First-principles data

Compound & Functional & Remark & Result \\
\hline
film of NbP(103) on ZrSe$_{3}$(001) & r²SCAN+rVV10 & this method failed a lab check: work of separation & work per unit area to separate the interface into two free surfaces 0.526 J/m2 \\
Fm-3m Ag(111) on Pnma SrZnO2(001) & r²SCAN+rVV10 with HSE06 band edges & this method failed a lab check: a barrier's change between two metals on one substrate & E$_{c}$ − E$_{F}$ at the interface 0.966 eV; E$_{F}$ − E$_{v}$ at the interface 2.89 eV \\
Fm-3m CaF2(111) on Fm-3m LuN(100) & r²SCAN+rVV10 with HSE06 band edges & - & valence band offset of CaF$_{2}$ with respect to LuN -6.10 eV; conduction band offset of CaF$_{2}$ with respect to LuN 2.33 eV \\
TlInTe$_{2}$(100) grown on hexagonal CdSe(10-10) & r²SCAN+rVV10 with HSE06 band edges & - & valence band offset of TlInTe$_{2}$ with respect to CdSe 0.432 eV; conduction band offset of TlInTe$_{2}$ with respect to CdSe -0.112 eV \\
Fm-3m HoN(100) on Pm-3m BaSnO3(110) & r²SCAN+rVV10 with HSE06 band edges & 4f levels left out & valence band offset of HoN with respect to BaSnO$_{3}$ 2.60 eV; conduction band offset of HoN with respect to BaSnO$_{3}$ 0.841 eV \\
film of ThO$_{2}$(110) on AlP(110) & r²SCAN+rVV10 & - & work per unit area to separate the interface into two free surfaces 1.90 J/m2; shortest film–substrate distance 1.82 angstrom; interface dipole -3.62 eV \\
film of Ti$_{5}$Si$_{4}$(001) on cubic GeTe(100) & r²SCAN+rVV10 & this method failed a lab check: work of separation & work per unit area to separate the interface into two free surfaces 2.04 J/m2 \\
film of BAs(111)B on InGaO$_{3}$(10-10), fit 2 & r²SCAN+rVV10 & - & work per unit area to separate the interface into two free surfaces 1.87 J/m2; shortest film–substrate distance 1.37 angstrom; interface dipole 1.40 eV \\
film of KLuS$_{2}$(0001) on CdCN$_{2}$(01-12) & r²SCAN+rVV10 & - & work per unit area to separate the interface into two free surfaces 0.219 J/m2; shortest film–substrate distance 3.01 angstrom; interface dipole -0.816 eV \\
junction between AlP$_{0.25}$As$_{0.75}$ and AlAs (substrate: GaAs(001)) & HSE06+SOC & - & conduction band offset of AlAs with respect to AlP0.25As0.75 0.121 eV; valence band offset of AlP0.25As0.75 with respect to AlAs -0.0903 eV; calculated energy gap of AlP0.25As0.75 1.94 eV; calculated energy gap of AlAs 1.97 eV \\
Ru(0001) on HfSiO4(101) (zircon structure) & r²SCAN+rVV10 & this method failed a lab check: a work of adhesion's change between two substrates & reversible work per unit area to separate the interface into two free surfaces 1.39 J/m2; work of adhesion (lesser of the work of separation and twice the metal surface energy) 1.39 J/m2; contact angle 125 degrees \\
film of LiPd(0001) on GaPO$_{4}$(10-12) & r²SCAN+rVV10 & - & shortest film–substrate distance 1.86 angstrom; interface dipole -1.58 eV \\
film of Rh(100) on NbRh$_{3}$(100), fit 2 & r²SCAN+rVV10 & - & work per unit area to separate the interface into two free surfaces 6.68 J/m2; shortest film–substrate distance 2.70 angstrom; work function of Rh minus that of NbRh$_{3}$ 0.249 eV \\
film of Pt$_{2}$B(0001) on VRh$_{3}$(110) & r²SCAN+rVV10 & - & work per unit area to separate the interface into two free surfaces 3.72 J/m2; shortest film–substrate distance 2.48 angstrom; work function of Pt$_{2}$B minus that of VRh$_{3}$ 1.08 eV \\
ScAlN$_{2}$(010) [wurtzite (10-10)] grown on TaON(100) & r²SCAN+rVV10 with HSE06 band edges & - & valence band offset of ScAlN$_{2}$ with respect to TaON 2.21 eV; conduction band offset of ScAlN$_{2}$ with respect to TaON 3.34 eV \\
Pnma MoO3(100) on Pa-3 SrN2O6(100) & r²SCAN+rVV10 & - & work per unit area to separate the interface into two free surfaces 0.209 J/m2; shortest film–substrate distance 2.51 angstrom; interface dipole -0.790 eV \\
Fe(110) on top of KCl(001) & r²SCAN+rVV10 & this method failed a lab check: a work of adhesion's change between two substrates & reversible work per unit area to separate the interface into two free surfaces 0.450 J/m2; work of adhesion (lesser of the work of separation and twice the metal surface energy) 0.451 J/m2; contact angle 147 degrees \\
Co$_{3}$Be/ZrO$_{2}$ gate stack & r2SCAN meta-GGA & a learned potential made the glass & work function of the metal surface exposed by separating the interface 4.29 eV; unrelaxed W$_{sep}$ 2.48 J/m2 \\
P63/mmc Ta2GaC(0001) on P63/mmc WS2(0001) & r²SCAN+rVV10 with HSE06 band edges & this method failed a lab check: a barrier's change between two metals on one substrate & E$_{c}$ − E$_{F}$ at the interface 0.646 eV; E$_{F}$ − E$_{v}$ at the interface 0.858 eV \\
film of Au(111) on GaP(111)B & r²SCAN+rVV10 & this method failed a lab check: work of separation & work per unit area to separate the interface into two free surfaces 1.69 J/m2 \\
La$_{4}$Ti$_{3}$O$_{12}$(01-12) grown on BaCO$_{3}$(100) & r²SCAN+rVV10 with HSE06 band edges & - & valence band offset of La$_{4}$Ti$_{3}$O$_{12}$ with respect to BaCO$_{3}$ -0.0254 eV; conduction band offset of La$_{4}$Ti$_{3}$O$_{12}$ with respect to BaCO$_{3}$ -1.79 eV \\
film of Re(0001) on Sb$_{2}$Te$_{3}$(0001) & r²SCAN+rVV10 & - & shortest film–substrate distance 2.66 angstrom; interface dipole 0.615 eV \\
Fm-3m ScN(100) on R-3m TlBiTe2(10-14) & r²SCAN+rVV10 & - & work per unit area to separate the interface into two free surfaces 0.584 J/m2; shortest film–substrate distance 3.14 angstrom; interface dipole -0.499 eV \\
film of NiGe(001) on Zn$_{2}$PN$_{3}$(100) & r²SCAN+rVV10 & - & shortest film–substrate distance 1.95 angstrom; interface dipole 0.655 eV \\
Fm-3m Pd(111) on Pm-3m VRh3(111) & r²SCAN+rVV10 & - & work per unit area to separate the interface into two free surfaces 4.58 J/m2; shortest film–substrate distance 2.67 angstrom; work function of Pd minus that of VRh$_{3}$ 0.240 eV \\
Fm-3m ThGe(100) on R-3m CdCN2(01-12) & r²SCAN+rVV10 & - & shortest film–substrate distance 2.29 angstrom; interface dipole -0.0581 eV \\
film of Ta(110) on Ge(110) & r²SCAN+rVV10 & - & shortest film–substrate distance 2.53 angstrom; interface dipole 0.322 eV \\
film of cubic ZrO$_{2}$(111) on NiF$_{2}$(100) & r²SCAN+rVV10 & - & work per unit area to separate the interface into two free surfaces 1.49 J/m2; shortest film–substrate distance 1.94 angstrom; interface dipole -1.08 eV \\
Al(001) on top of MgF$_{2}$(100) & r²SCAN+rVV10 with HSE06 band edges & - & E$_{c}$ − E$_{F}$ at the interface 2.61 eV \\
Sb$_{2}$Te(0001) on top of InAs(111)A & r²SCAN+rVV10 with HSE06 band edges & this method failed a lab check: a barrier's change between two metals on one substrate & E$_{c}$ − E$_{F}$ at the interface 0.121 eV; E$_{F}$ − E$_{v}$ at the interface 0.170 eV \\
HfN(100) on top of BaS$_{3}$(001) & r²SCAN+rVV10 with HSE06 band edges & this method failed a lab check: a barrier's change between two metals on one substrate & E$_{c}$ − E$_{F}$ at the interface 0.424 eV; E$_{F}$ − E$_{v}$ at the interface 2.03 eV \\
PdZr on amorphous Al2O3 & r²SCAN with HSE06 band edges & a learned potential made the glass; doubtful & E$_{F}$ − E$_{v}$ at the interface 4.42 eV \\